First-principles data

single CuInP2S6-type layer of CuAlP2Se6, coherent switching, fixed cell / HSE06 on r2SCAN+rVV10 geometries (remark: not checked against measurements; rough at this method's coarser settings; not at this method's own saddle) / switching barrier: 50.44 meV per 10-atom cell